Computed values

compound, case, theory, remark, result
clean Mo(110), "reaction Mo(CO)6 → Mo(CO)5* + CO* at a full inhibitor layer of 1-octanethiol (bound by OctSH → C8H17S* + ½ H2; 5.9 per nm²), less one molecule per cell,, 1.54 nm² periodic slab model", rev-vdW-DF2//r2SCAN+rVV10, not checked against measurements; the reference layer relaxed to a lower form; the top may be a constrained point on the way into the layer, "ΔE_TS (vs. separated reactants) 3.94 eV; change in transition-state energy on inhibition, inhibited minus uninhibited, most favourable site on each surface 8.56 eV"
amorphous Si3N4 with 4.3 NH2 and 4.3 NH per nm², "reaction [C5H7O2]* + Hf(OtBu)4 → OtBu* + [C5H7O2]Hf(OtBu)3 (Hf(OtBu)4 = tetrakis(tert-butoxo)hafnium) at a full inhibitor layer of acetylacetone (enol) (bound by Hacac + NH2* → C5H7O2* + NH3; 3.4 per nm²), 1.16 nm² cell", rev-vdW-DF2//r2SCAN+rVV10, "not checked against measurements; from a constrained structure, not a true saddle; its edge-sharing tetrahedra may be unusually reactive; one patch of a glass that a learned potential made; the slab has a lower form", ΔE_TS (vs. separated reactants) 6.45 eV
amorphous Ta2O5 surface with an OH density of 4.7 nm⁻², "reaction O-H* + MoCl5 → O-MoCl4* + HCl, 1.27 nm² periodic slab model", r2SCAN+rVV10, this method missed its lab check on barriers; a higher saddle may lie on the way; one patch of a glass that a learned potential made; other bonds change too; the slab has a lower form, ΔE_TS (vs. separated reactants) -2.14 eV
methylated a-SiO2 (SiOCH model) with 2.8 Si-CH3 and 1.4 OH per nm², "reaction O-[C3H9Si]* + Si2Cl6 → O-Si(SiCl3)Cl2* + [C3H9Si]Cl at a full inhibitor layer of (dimethylamino)trimethylsilane (bound by SiMe3(NMe2) + H* → SiC3H9* + C2H7N; 0.7 per nm²), 1.45 nm² periodic slab model", HSE06-D3(BJ)//r2SCAN+rVV10, not checked against measurements; an unconfirmed saddle; one patch of a glass that a learned potential made; the slab may have a lower form, ΔE_TS (vs. separated reactants) 1.89 eV; activation barrier from the adsorbed state 2.57 eV
amorphous Al2O3 surface with an OH density of 7.2 nm⁻², "reaction O-H* + Hf(NMe2)4 → O-Hf(NMe2)3* + HNMe2 (Hf(NMe2)4 = tetrakis(dimethylamido)hafnium) at a full inhibitor layer of aniline (bound by aniline + OH* → C6H6N* + H2O; 4.5 per nm²), 1.11 nm² periodic slab model", ωB97M-V//r2SCAN+rVV10, "not checked against measurements; from a constrained structure, not a true saddle; one patch of a glass that a learned potential made; the slab has a lower form", ΔE_TS (vs. separated reactants) 8.98 eV; activation barrier from the adsorbed state 9.80 eV
clean Pt(111), "reaction MoCp2H2 → MoH(C5H5)2* + H* (MoCp2H2 = bis(cyclopentadienyl)dihydridomolybdenum), 1.07 nm² periodic slab model", RPBE//r2SCAN+rVV10, r2SCAN+rVV10 missed its lab check on barriers; its electronic state is in doubt, ΔE_TS (vs. separated reactants) -0.02 eV
amorphous HfO2 surface with an OH density of 6.7 nm⁻², "reaction O-H* + Hf(NMe2)4 → O-Hf(NMe2)3* + HNMe2 (Hf(NMe2)4 = tetrakis(dimethylamido)hafnium) at a full inhibitor layer of CF3COOH (bound by CF3COOH + OH* → C2O2F3* + H2O; 4.2 per nm²), less one molecule per cell,, 1.19 nm² periodic slab model", optB88-vdW//r2SCAN+rVV10, "not checked against measurements; from a constrained structure, not a true saddle; one patch of a glass that a learned potential made", "ΔE_TS (vs. separated reactants) -0.62 eV; activation barrier from the adsorbed state 0.57 eV; change in transition-state energy on inhibition, inhibited minus uninhibited, most favourable site on each surface 1.39 eV"
bare TiN(100), "reaction MoO2Cl2 → MoO2Cl* + Cl* at a full inhibitor layer of diethyl sulfide (bound by Et2S → C2H5S* + C2H5*; 2.2 per nm²), 1.78 nm² cell", r2SCAN+rVV10, not checked against measurements; its electronic state is in doubt, "ΔE_TS (vs. separated reactants) -2.00 eV; activation barrier from the adsorbed state 1.02 eV; change in transition-state energy on inhibition, inhibited minus uninhibited, most favourable site on each surface 1.95 eV"
clean Ru(0001), "reaction [C2H5O]* + Ru(PhEt)(Et-chd) → [C2H5O]Ru(PhEt)* + Et-chd (Ru(PhEt)(Et-chd) = (1-ethyl-1,4-cyclohexadiene)(ethylbenzene)ruthenium) at a full inhibitor layer of ethanol (bound by EtOH → C2H5O* + ½ H2; 5.7 per nm²), less one molecule per cell,, 1.57 nm² periodic slab model", rev-vdW-DF2//r2SCAN+rVV10, "not checked against measurements; from a constrained structure, not a true saddle; the true top may be higher", ΔE_TS (vs. separated reactants) 2.66 eV; activation barrier from the adsorbed state 3.22 eV
Ge(111) whose top-layer Ge atoms each carry one Cl, "etch step (*Ge)3GeCl + Cl(g) → (*Ge)2GeCl2 + *Ge• (Cl• breaking the Ge-Ge back bond), in-plane supercell area: 1.25 nm2", r2SCAN+rVV10, this method missed its lab check on barriers; a barrierless path may exist; a lower path may exist; its electronic state is in doubt; semilocal DFT tends to lower or remove radicals' barriers; the saddle may be that of another motion; without the halogen atom's spin-orbit coupling, apparent activation barrier relative to the separated reactants 0.05 eV
clean W(110), "reaction Mo(NtBu)2(NMe2)2 → Mo(NtBu)2(NMe2)* + NMe2* (Mo(NtBu)2(NMe2)2 = bis(tert-butylimido)bis(dimethylamido)molybdenum) at a full inhibitor layer of acetic acid (bound by AcOH → C2H3O2* + ½ H2; 7.4 per nm²), 1.48 nm² periodic slab model", r2SCAN+rVV10, "not checked against measurements; from a constrained structure, not a true saddle; the inhibitors move aside, over an unknown barrier", "ΔE_TS (vs. separated reactants) 6.60 eV; activation barrier from the adsorbed state 7.29 eV; change in transition-state energy on inhibition, inhibited minus uninhibited, most favourable site on each surface 12.04 eV"
amorphous-phase Zn2SiO4, "reaction Si-O + H2O → Si-OH + H-O of one molecule with one Si-O bond, reaction at Si in 4-fold O coordination, cleaving a representative 1.62 Å bond to O that is linked to 1 Si and 2 Zn at 120° and 141° to the cleaved bond", rev-vdW-DF2 on r2SCAN+rVV10 geometries, "barely checked against measurements; a learned potential made the glass; other bonds change too; probably about 0.2 eV too low, to judge by coupled cluster on molecules; the search is unsure in glasses with a metal; the highest of 2 saddles; the attacked bond doesn't fully break", saddle-point energy (isolated molecule + pristine glass taken as zero) 0.95 eV
bare C54-TiSi2(001) slab, "reaction [C2H6N]* + Ru(tmm)(CO)3 → [C2H6N]Ru(tmm)(CO)2* + CO (Ru(tmm)(CO)3 = tricarbonyl(trimethylenemethane)ruthenium) at a full inhibitor layer of bis(dimethylamino)dimethylsilane (bound by SiMe2(NMe2)2 → SiC4H12N* + C2H6N*; 1.3 per nm²), 1.57 nm² periodic slab model", r2SCAN+rVV10, "not checked against measurements; a higher saddle may lie on the way; from a constrained structure, not a true saddle; the constraint may raise the top; the slab has a lower form; the true top may be higher", ΔE_TS (vs. separated reactants) 2.45 eV; activation barrier from the adsorbed state 3.61 eV
"model of the native oxide film on cobalt, wurtzite CoO(0001) with bridging OH at a surface density of 5.7 nm⁻²", "reaction aniline → NHPh* + H* (by N-H scission), 1.40 nm² periodic slab model", rev-vdW-DF2//r2SCAN+rVV10, r2SCAN+rVV10 missed its lab check on barriers; a lower path may exist; this method nearly closes the oxide's gap, ΔE_TS (vs. separated reactants) -0.57 eV
bare Cu(111), "reaction Hf(NMe2)4 → Hf(NMe2)3* + NMe2* (Hf(NMe2)4 = tetrakis(dimethylamido)hafnium) at a full inhibitor layer of pyridine (bound by pyridine → C5H4N* + ½ H2; 4.7 per nm²), less one molecule per cell,, 1.48 nm² cell", optB88-vdW//r2SCAN+rVV10, "not checked against measurements; from a constrained structure, not a true saddle; the inhibitors move aside, over an unknown barrier", ΔE_TS (vs. separated reactants) 1.73 eV; activation barrier from the adsorbed state 2.90 eV
bare Co(0001), "reaction Ru(EtCp)2 → C14H17Ru* + H* (by C-H scission; Ru(EtCp)2 = bis(ethylcyclopentadienyl)ruthenium) at a full inhibitor layer of acetic acid (bound by AcOH → C2H3O2* + ½ H2; 6.8 per nm²), 1.47 nm² cell", r2SCAN+rVV10, "not checked against measurements; an unconfirmed saddle; the inhibitors move aside, over an unknown barrier", "ΔE_TS (vs. separated reactants) 1.48 eV; activation barrier from the adsorbed state 1.98 eV; change in transition-state energy on inhibition, inhibited minus uninhibited, most favourable site on each surface 2.10 eV"
hydrogenated amorphous silicon carbonitride (SiCN:H) with 21% H (modelled as Si46N32C26H28), "reaction Si-N + HF → Si-F + H-N of one molecule with one Si-N bond, at one 1.77 Å bond picked for a low transition state, with the attacked Si bonded to 1 H and 3 N, and the leaving N to 3 Si at angles of 113° and 116° to the bond", rev-vdW-DF2 on r2SCAN+rVV10 geometries, "barely checked against measurements; the glass is a bond-switching model; this glass's gap and easiest reactions may be those of defects; probably about 0.2 eV too low, to judge by coupled cluster on molecules", saddle-point energy (isolated molecule + pristine glass taken as zero) -0.19 eV; reaction barrier measured from the molecule's most stable state beside the bond 0.23 eV
amorphous TiO2 surface with an OH density of 4.1 nm⁻², "reaction HfCp(NMe2)3 → Hf(C5H5)(NMe2)2* + NMe2* (HfCp(NMe2)3 = (cyclopentadienyl)tris(dimethylamido)hafnium), 1.46 nm² periodic slab model", rev-vdW-DF2//r2SCAN+rVV10, r2SCAN+rVV10 missed its lab check on barriers; a higher saddle may lie on the way; one patch of a glass that a learned potential made, ΔE_TS (vs. separated reactants) -1.39 eV
hydrogenated amorphous silicon carbide (SiC:H) with 42% H (modelled as Si40C44H60), "reaction Si-H + NH3 → Si-NH2 + H2 of one molecule with one Si-H bond, lowest found in a search over such bonds", rev-vdW-DF2 on r2SCAN+rVV10 geometries, "barely checked against measurements; the glass is a bond-switching model; probably about 0.2 eV too low, to judge by coupled cluster on molecules", saddle-point energy (isolated molecule + pristine glass taken as zero) 1.07 eV
"amorphous SiOC (9 at.% C, no H, modeled as Si42C10O64)", "reaction Si-C + H2 → Si-H + H-C of one molecule with one Si-C bond, local environment of one typical 1.92 Å bond: 2 O and 2 C around the attacked Si, 4 Si around the leaving C, whose remaining bonds make 100°, 110° and 113° with that bond", r2SCAN on r2SCAN+rVV10 geometries, "barely checked against measurements; the glass is a bond-switching model; other bonds change too; probably about 0.2 eV too low, to judge by coupled cluster on molecules", saddle-point energy (isolated molecule + pristine glass taken as zero) 3.13 eV; reaction barrier measured from the molecule's most stable state beside the bond 1.57 eV
Cu2O(100) with 5.6 bridging OH per nm² (a model of copper's native oxide), "reaction O-[C4H12NSi]* + MoCl5 → O-MoCl4* + [C4H12NSi]Cl at a full inhibitor layer of bis(dimethylamino)dimethylsilane (bound by SiMe2(NMe2)2 + H* → SiC4H12N* + C2H7N; 1.4 per nm²), 1.43 nm² cell", optB88-vdW//r2SCAN+rVV10, not checked against measurements, "ΔE_TS (vs. separated reactants) 0.19 eV; activation barrier from the adsorbed state 1.99 eV; reaction energy before product desorption, relative to the separated reactants -1.19 eV; overall reaction energy, separated reactants to separated products -1.22 eV"
"hydrogenated amorphous silicon, with 10% H (modelled as H12Si108)", "reaction Si-Si + HF → Si-F + H-Si of one molecule with one Si-Si bond, lowest found in a search over such bonds", rev-vdW-DF2 on r2SCAN+rVV10 geometries, "barely checked against measurements; a learned potential made the glass; some cells of the glass have a lower form; probably about 0.2 eV too low, to judge by coupled cluster on molecules", saddle-point energy (isolated molecule + pristine glass taken as zero) 0.19 eV
amorphous SiBCN network in which 8% of the atoms are hydrogen (simulation cell Si28B24N54C8H10), "reaction Si-N + H2O → Si-OH + H-N of one molecule with one Si-N bond, single reaction site picked for a low TS: breaking bond 1.84 Å, first shell of attacked Si 4 N, first shell of leaving N 3 Si, angles to the bond at leaving atom 108° and 129°", rev-vdW-DF2 on r2SCAN+rVV10 geometries, "barely checked against measurements; the glass is a bond-switching model; this glass's gap and easiest reactions may be those of defects; probably about 0.2 eV too low, to judge by coupled cluster on molecules", saddle-point energy (isolated molecule + pristine glass taken as zero) -0.20 eV; reaction barrier measured from the molecule's most stable state beside the bond 0.64 eV
amorphous-phase Y2Si2O7, "reaction Si-O + H2O → Si-OH + H-O of one molecule with one Si-O bond, reaction at Si in 4-fold O coordination, cleaving a representative 1.64 Å bond to O that is linked to 1 Si and 2 Y at 97° and 124° to the cleaved bond", rev-vdW-DF2 on r2SCAN+rVV10 geometries, "barely checked against measurements; a learned potential made the glass; other bonds change too; probably about 0.2 eV too low, to judge by coupled cluster on molecules; the search is unsure in glasses with a metal; the highest of 2 saddles; a higher saddle may lie on the way", saddle-point energy (isolated molecule + pristine glass taken as zero) 1.58 eV
amorphous-phase Si4O5N2, "reaction Si-N + H2O → Si-OH + H-N of one molecule with one Si-N bond, a single 1.73 Å bond taken as typical, Si under attack has 2 Si–O and 2 Si–N bonds, leaving N bridges 3 Si with angles of 107° and 129° to the attacked bond", r2SCAN on r2SCAN+rVV10 geometries, "barely checked against measurements; a learned potential made the glass; probably about 0.2 eV too low, to judge by coupled cluster on molecules; the attacked bond doesn't fully break", saddle-point energy (isolated molecule + pristine glass taken as zero) 1.47 eV
hydroxylated m-ZrO2(-111) with 4.5 bridging OH/nm², "reaction O-[C5H13O2Si]* + Hf(NMe2)4 → O-Hf(NMe2)3* + [C5H13O2Si]NMe2* (Hf(NMe2)4 = tetrakis(dimethylamido)hafnium) at a full inhibitor layer of trimethoxy(propyl)silane (bound by Si(nPr)(OMe)3 + H* → SiC5H13O2* + CH4O; 2.3 per nm²), less one molecule per cell,, 1.33 nm² periodic slab model", r2SCAN+rVV10, "not checked against measurements; from a constrained structure, not a true saddle; the true top may be higher", ΔE_TS (vs. separated reactants) 0.37 eV; activation barrier from the adsorbed state 2.74 eV
biaxially strained (+3.0%) clean Si(001)-(2×1), "reaction SiH2Cl2(g) → SiH2Cl* + Cl* (dissociative adsorption; the two halves go to facing atoms of two dimer rows) at whichever two nearby dimer atoms give the lowest path (bare Si and bare Si), 2.51 nm² simulation cell", HSE06-D3(BJ)//r2SCAN+rVV10, r2SCAN+rVV10 missed its lab check on barriers; a bare dimer is flat rather than buckled in some state; a barrierless path may exist; its electronic state is in doubt; on this stretched face a flat dimer may be lower, relative energy of the transition state (zero = separated reactants) -0.56 eV; ΔE‡_rev (referenced to an intermediate) 1.79 eV
amorphous-phase Hf2Si2O5N2, "reaction Hf-O + H2O → Hf-OH + H-O of one molecule with one Hf-O bond, single reaction site picked for a low TS: breaking bond 2.21 Å, first shell of attacked Hf 6 O, first shell of leaving O 3 Hf, angles to the bond at leaving atom 99° and 137°", r2SCAN+rVV10, "barely checked against measurements; a learned potential made the glass; other bonds change too; probably about 0.2 eV too low, to judge by coupled cluster on molecules; the search is unsure in glasses with a metal; the attacked bond doesn't fully break", saddle-point energy (isolated molecule + pristine glass taken as zero) -1.05 eV; reaction barrier measured from the molecule's most stable state beside the bond 0.79 eV
otherwise H-passivated 4H-SiC(0001) surface with bilayer-high steps, "reaction SiH2(g) → SiH2* (addition to dangling bonds; the Si atom bridges the two sites) at two neighbouring atoms of a step's edge (bare C and bare C), 2.62 nm² simulation cell", HSE06-D3(BJ)//r2SCAN+rVV10, r2SCAN+rVV10 missed its lab check on barriers; a lower path may exist; a spin crossing wasn't calculated; a structure isn't fully relaxed, relative energy of the transition state (zero = separated reactants) -3.96 eV